rev-vdW-DF2 predicts that the Si-terminated CoSi₂(111) surface with one Si atom at 6.1 Å depth replaced by As has a height of As above the clean surface's top atoms of -6.07 Å, a displacement of As from the lattice site of 0.03 Å, a distance from As to the nearest Co of 2.32 Å, a distance from As to the nearest Si of 2.73 Å, a Bader charge of As of -0.12 e and a largest displacement of a host atom of 0.07 Å.

rev-vdW-DF2 gives As in place of one W atom 4.6 Å below the W(100) surface a height of As above the clean surface's top atoms of -4.64 Å, a displacement of As from the lattice site of 0.01 Å, a distance from As to the nearest W of 2.73 Å, a Bader charge of As of -0.56 e and a largest displacement of a host atom of 0.04 Å.

rev-vdW-DF2 gives As substituting for one Si atom at a depth of 4.6 Å in Si/Ti-terminated C54-TiSi₂(131) (lattice constants ordered a < b < c) a height of As above the clean surface's top atoms of -4.56 Å, a displacement of As from the lattice site of 0.03 Å, a distance from As to the nearest Ti of 2.54 Å, a distance from As to the nearest Si of 2.62 Å, a Bader charge of As of -0.84 e and a largest displacement of a host atom of 0.12 Å.

rev-vdW-DF2 gives As in place of one Cu atom 4.1 Å below the Cu(111) surface a height of As above the clean surface's top atoms of -4.13 Å, a displacement of As from the lattice site of 0.02 Å, a distance from As to the nearest Cu of 2.58 Å, a Bader charge of As of -0.24 e and a largest displacement of a host atom of 0.05 Å.

rev-vdW-DF2 gives Al/Ir-terminated IrAl(110) with one Ir atom 0.3 Å below the surface replaced by As (As displaced from the lattice site after relaxation) a height of As above the clean surface's top atoms of 1.45 Å, a displacement of As from the lattice site of 2.10 Å, a distance from As to the nearest Ir of 2.42 Å, a distance from As to the nearest Al of 2.65 Å, a Bader charge of As of -0.56 e and a largest displacement of a host atom of 0.16 Å.

rev-vdW-DF2 predicts that substitutional As at the Mo site 2.4 Å below the Si-terminated Mo₃Si(110) surface has a height of As above the clean surface's top atoms of -2.59 Å, a displacement of As from the lattice site of 0.29 Å, a distance from As to the nearest Mo of 2.43 Å, a distance from As to the nearest Si of 2.52 Å, a Bader charge of As of -0.50 e and a largest displacement of a host atom of 0.18 Å.

rev-vdW-DF2 predicts that substitutional As at the Ta site 4.2 Å below the Si-terminated TaSi₂(101̄2) surface (remark: metastable, as a structure with a displaced host atom lies lower) has a height of As above the clean surface's top atoms of -3.86 Å, a displacement of As from the lattice site of 0.71 Å, a distance from As to the nearest Si of 2.48 Å, a distance from As to the nearest Ta of 2.71 Å, a Bader charge of As of -0.47 e and a largest displacement of a host atom of 0.41 Å.

rev-vdW-DF2 predicts that Ni/Si-terminated NiSi(111) with one Si atom 2.5 Å below the surface replaced by As (indexed with b < a < c) has a height of As above the clean surface's top atoms of -2.43 Å, a displacement of As from the lattice site of 0.04 Å, a distance from As to the nearest Ni of 2.29 Å, a distance from As to the nearest Si of 2.73 Å, a Bader charge of As of -0.03 e and a largest displacement of a host atom of 0.10 Å.